First-principles data

Within r2SCAN, the (0001) surface of TaV2C2 [R-3m] is found to have a surface energy of 2.34 J/m². Within HSE06, CaSiTeO$_{6}$ [P312, #149] is found to have an E$_{form}$ of -2.17 eV/atom. The (20$\bar{1}$) surface of ordered ZnSnAs$_{1.5}$P$_{0.5}$ [C2, #5] was studied in r2SCAN+rVV10, where its surface energy equals 0.84 J/m². A neutral missing N atom (v$_{\mathrm{N}}$) in HfTi$_{3}$N [Pmn2$_{1}$, #31] was studied in r2SCAN, where its change in net magnetic moment per vacancy equals 0.00 Bohr magnetons.